Computed values

When O substituting for B in AlB2-type MgB2 (P6/mmm) (1 in 16) is calculated with SevenNet-l3i5 (machine-learned potential), the substitution energy is -1.82 eV.
When a germanium dopant on a gallium site (Ge_Ga) in In3GaP2As2 (P-4m2) (site fraction 1/4) is calculated with MACE-MPA-0 (machine-learned potential), the substitution energy is 1.14 eV.
We ran LDA on Bi substituting for Te (site 2 of 2) in Zr2SSe2Te (P3m1) (1 in 8) (remark: doubtful: it includes the strain energy of another functional's geometry) and found that its substitution energy is 0.88 eV.
When a tin dopant on an aluminum site (Sn_Al) in TaRu2Al (P4/mmm) (site fraction 1/8) is calculated with PET-OMat-S (machine-learned potential), the substitution energy is 1.70 eV.
We ran SevenNet-l3i5 (machine-learned potential) on a boron dopant on a carbon site (B_C) in 211 MAX phase Zr2AlC (site fraction 1/8) and found that its substitution energy is 1.07 eV.
When a beryllium dopant on an aluminum site (Be_Al) (next to 3 As and 1 Sb) in Al3As2Sb (Cm) (site fraction 1/15) is calculated with PBEsol+D3 (remark: doubtful: it includes the strain energy of another functional's geometry), the substitution energy is 1.12 eV.
We ran PET-OMAD-S (machine-learned potential) on a lanthanum dopant on a barium site (La_Ba) in BaPtSi3 (I4mm) (site fraction 1/5) and found that its substitution energy is -1.06 eV.
When F substituting for O (4-fold site) in HfO2 (Pbca) (1 in 32) is calculated with SevenNet-l3i5 (machine-learned potential), the substitution energy is 0.26 eV.
When a zinc dopant on an aluminum site (Zn_Al) in AgSb2AlTe5 (P3m1) (site fraction 1/4) is calculated with SevenNet-l3i5 (machine-learned potential) (remark: doubtful: it includes the strain energy of another functional's geometry), the substitution energy is 0.26 eV.
We ran PBE+D3(BJ) on a chlorine dopant on a selenium site (Cl_Se) (site 1 of 3) in Bi2Sb2S3Se3 (Cm) (site fraction 1/9) and found that its substitution energy is -0.23 eV.
We ran PBEsol on a manganese dopant on a cobalt site (Mn_Co) in CoNi3Al4 (P4/mmm) (site fraction 1/4) and found that its substitution energy is 0.82 eV.
When a bismuth dopant on a tungsten site (Bi_W) (next to 6 Se) in W2Mo2S3Se5 (P3m1) (site fraction 1/6) is calculated with PBE+D3(BJ), the substitution energy is 5.15 eV.
When a titanium dopant on an yttrium site (Ti_Y) in B1 yttrium(III) nitride (site fraction 1/16) is calculated with PET-OMAD-S+D3(BJ) (machine-learned potential), the substitution energy is 0.81 eV.
We ran TPSS on an iodine dopant on a selenium site (I_Se) (site 2 of 3) in ordered HfSe1.5Te0.5 (P3m1) (site fraction 1/12) (remark: doubtful: it includes the strain energy of another functional's geometry) and found that its substitution energy is 0.74 eV.
We ran PET-MAD-S 1.6 (machine-learned potential) on a sodium dopant on a zirconium site (Na_Zr) in Hf3ZrMo2N6 (R3) (site fraction 1/4) and found that its substitution energy is 1.45 eV.
When a tantalum dopant on a tungsten site (Ta_W) (site 3 of 3) in ordered W0.75Mo0.25O3 (P4) (site fraction 1/6) is calculated with PET-OMAD-S (machine-learned potential), the substitution energy is -0.82 eV.
When a barium dopant on a rubidium site (Ba_Rb) in RbBr (rubidium bromide) (Immm) (+3% (110) epitaxial strain, dopant fraction 1/16) is calculated with PBE, the substitution energy is 0.68 eV.
We ran PET-OMat-S (machine-learned potential) on a gallium dopant on a tin site (Ga_Sn) (site 1 of 2) in NaLiSn4As4 (P-1) (site fraction 1/12) and found that its substitution energy is 0.14 eV.
We ran PET-OMat-S (machine-learned potential) on Nb substituting for Cr in TiCrP (P-62m) (1 in 9) and found that its substitution energy is 0.74 eV.
When Zr substituting for Sc in YScInN3 (P3m1) (1 in 4) is calculated with vdW-DF (remark: doubtful: it includes the strain energy of another functional's geometry), the substitution energy is 0.60 eV.
When Zr substituting for Hf in HfTi4N5 (R-3m) (1 in 4) is calculated with SevenNet-0 (machine-learned potential), the substitution energy is 0.40 eV.
When a chlorine dopant on a sulfur site (Cl_S) in cubic zirconium oxide sulfide (site fraction 1/8) is calculated with PBEsol, the substitution energy is 0.63 eV.
When a tungsten dopant on a titanium site (W_Ti) in H-phase Ti2AlN (site fraction 1/16) is calculated with RPBE (remark: doubtful: it includes the strain energy of another functional's geometry), the substitution energy is 1.88 eV.
When a magnesium dopant on a silicon site (Mg_Si) (site 6 of 8) in ordered Ge0.2Si0.8 (Cm) (site fraction 1/24) is calculated with PBE, the substitution energy is 2.03 eV.
We ran MACE-MPA-0 (machine-learned potential) on As substituting for Se in PtSeTe (P3m1) (1 in 9) and found that its substitution energy is 0.20 eV.
When a carbon dopant on a nitrogen site (C_N) in willemite-II trisilicon tetranitride (site fraction 1/16) is calculated with WC (remark: doubtful: it includes the strain energy of another functional's geometry), the substitution energy is 3.32 eV.
When an aluminum dopant on a silicon site (Al_Si) (next to 1 Mo, 5 Pt and 2 Si) in MoPt2Si3 (Pmc2_1) (site fraction 1/12) is calculated with PBEsol, the substitution energy is -0.19 eV.
When In substituting for Sn in Ba2TaSnO6 (P4/mmm) (1 in 4) is calculated with SevenNet-l3i5 (machine-learned potential), the substitution energy is -1.16 eV.
When Nb substituting for Ti in Hf3TiN4 (Pm-3m) (1 in 4) is calculated with PBEsol, the substitution energy is 1.29 eV.
We ran PBE on Zr substituting for Ti in Ti2CGe MAX phase (P63/mmc) (1 in 16) and found that its substitution energy is 0.26 eV.
We ran PET-OMat-S (machine-learned potential) on Fe substituting for Pd in PdNiSi2 (Pmn21) (1 in 8) and found that its substitution energy is -0.05 eV.
We ran PBEsol+D3 on a cadmium dopant on an indium site (Cd_In) (site 2 of 3) in In3Al2AsSb4 (Cm) (site fraction 1/9) (remark: doubtful: it includes the strain energy of another functional's geometry) and found that its substitution energy is 0.48 eV.